At the MACE-MPA-0 (machine-learned potential) level, Sb substituting for Ta in TaWS4 (space group P-6m2) (1 in 4) (remark: doubtful: it includes the strain energy of another functional's geometry) shows a substitution energy E_sub of 4.74 eV.

According to optB88-vdW, substitutional gallium on the silicon site (site 5 of 5) in ordered Ge0.375Si0.625 (space group Pm, monoclinic) (1 in 20) (remark: doubtful: it includes the strain energy of another functional's geometry) has a substitution energy E_sub of 0.37 eV.

At the MS2 level, substitutional boron on the carbon site (next to 1 Si and 3 Ti) in TiSiC2 (space group R3m, rhombohedral) (1 in 14) (remark: doubtful: it includes the strain energy of another functional's geometry) shows a substitution energy E_sub of 2.41 eV.

At the LDA level, substitutional zinc on the indium site in Zr2InC MAX phase (1 in 8) (remark: doubtful: it includes the strain energy of another functional's geometry) shows a substitution energy E_sub of 1.14 eV.

At the MACE-MPA-0 (machine-learned potential) level, substitutional rhodium on the iron site in loellingite FeAs2 (1 in 8) shows a substitution energy E_sub of -0.51 eV.

According to PBE, substitutional bismuth on the germanium site (site 1 of 2) in SnGeSiN4 (space group Pm, monoclinic) (1 in 4) has a substitution energy E_sub of 3.97 eV.

At the PBEsol level, Li substituting for Sn in SnPb3Te4 (space group R3m) (1 in 4) shows a substitution energy E_sub of -0.50 eV.

At the LDA level, Cd substituting for Al (site 1 of 2) in Ga2Al2AsSb3 (space group R3m) (1 in 8) (remark: doubtful: it includes the strain energy of another functional's geometry) shows a substitution energy E_sub of 0.90 eV.

According to rSCAN, substitutional antimony on the carbon site in Si4GeC3 (space group P-43m, cubic) (1 in 12) (remark: doubtful: it includes the strain energy of another functional's geometry) has a substitution energy E_sub of 1.77 eV.

At the PBE level, substitutional mercury on the scandium site in Cu2ScGaO4 (space group P-3m1, trigonal) (1 in 4) shows a substitution energy E_sub of 9.35 eV.

At the r²SCAN+rVV10 level, substitutional iodine on the sulfur site (next to 3 W) in ordered W0.5Mo0.5S2 (space group P-6m2, hexagonal) (1 in 16) shows a substitution energy E_sub of 2.56 eV.

According to PBEsol, Cl substituting for S (site 3 of 5) in Zn6S5Se (space group P3m1) (1 in 20) (remark: doubtful) has a substitution energy E_sub of 1.58 eV.

At the r2SCAN level, substitutional germanium on the silicon site in FeB-type TiSi (1 in 16) (remark: doubtful: it includes the strain energy of another functional's geometry) shows a substitution energy E_sub of 0.39 eV.

According to MACE-MPA-0 (machine-learned potential), substitutional indium on the tin site in SnGe2Se2Te (space group P3m1, trigonal) (1 in 4) has a substitution energy E_sub of 0.02 eV.

According to r2SCAN, B substituting for Si in MgHfSi2O7 (space group C2) (1 in 6) (remark: doubtful: it includes the strain energy of another functional's geometry) has a substitution energy E_sub of 4.31 eV.

At the PBEsol level, substitutional copper on the cadmium site (site 3 of 3) in ordered Cd0.75Zn0.25Se0.25Te0.75 (space group R3m, rhombohedral) (1 in 12) (remark: doubtful: it includes the strain energy of another functional's geometry) shows a substitution energy E_sub of 1.22 eV.

At the r²SCAN+rVV10 level, substitutional zinc on the aluminum site in ScGaAlInO6 (space group R3, rhombohedral) (1 in 4) shows a substitution energy E_sub of 6.22 eV.

At the PET-OMat-S (machine-learned potential) level, substitutional lithium on the copper site in CuSnO2 (space group P4mm, tetragonal) (1 in 8) (remark: doubtful: it includes the strain energy of another functional's geometry) shows a substitution energy E_sub of -2.16 eV.

At the r2SCAN level, substitutional titanium on the niobium site in Ta2NbIr (space group Fm-3m, cubic) (1 in 8) shows a substitution energy E_sub of 0.34 eV.

At the PBE level, substitutional antimony on the silicon site (site 1 of 3) in TiSi3C4 (space group P3m1, trigonal) (1 in 12) (remark: doubtful) shows a substitution energy E_sub of 3.27 eV.

At the PBEsol level, substitutional magnesium on the aluminum site in AlAs (1 in 16) (remark: doubtful: it includes the strain energy of another functional's geometry) shows a substitution energy E_sub of 0.89 eV.

According to MACE-MPA-0 (machine-learned potential), substitutional lanthanum on the strontium site in Sr2HfRuO6 (space group C2/m, monoclinic) (1 in 8) has a substitution energy E_sub of -1.49 eV.

According to SevenNet-l3i5 (machine-learned potential), substitutional tin on the gallium site in GaNO4 (space group I-4, tetragonal) (1 in 4) has a substitution energy E_sub of 0.83 eV.

At the PBEsol level, P substituting for C in Ge3C (space group P-4m2) (1 in 8) shows a substitution energy E_sub of -1.31 eV.

According to PBE, Pb substituting for In in In (space group Im-3m) (1 in 32) (remark: doubtful: the k-mesh, or the interpolation on it, may be too coarse) has a substitution energy E_sub of 0.07 eV.

At the PBEsol level, substitutional copper on the manganese site in MnFe2NiB2 (space group Fmm2, orthorhombic) (1 in 6) shows a substitution energy E_sub of 0.96 eV.

According to MACE-MPA-0+D3(BJ) (machine-learned potential), substitutional carbon on the nitrogen site (next to 3 In and 3 Sc) in Sc2InN3 (space group P-3m1, trigonal) (1 in 12) has a substitution energy E_sub of 2.86 eV.

According to PET-MAD-S 1.6+D3(BJ) (machine-learned potential), substitutional tin on the phosphorus site in chalcopyrite ZnGeP2 (1 in 16) has a substitution energy E_sub of 1.80 eV.

At the r2SCAN level, Sn substituting for Ge (4-fold site) in LaRhGe3 (space group I4mm) (1 in 15) shows a substitution energy E_sub of 0.33 eV.

According to PBEsol, Ti substituting for Ta in ferroelectric LiTaO3 (space group R3c) (1 in 8) has a substitution energy E_sub of 2.42 eV.

At the optB86b-vdW level, substitutional arsenic on the tin site in ordered Sn0.125Ge0.875 (space group Cm, monoclinic) (1 in 4) (remark: doubtful: it includes the strain energy of another functional's geometry) shows a substitution energy E_sub of 0.17 eV.

According to rev-vdW-DF2, substitutional platinum on the ruthenium site in LaRu2Al2B (space group P4/mmm, tetragonal) (1 in 8) (remark: doubtful: it includes the strain energy of another functional's geometry) has a substitution energy E_sub of -0.27 eV.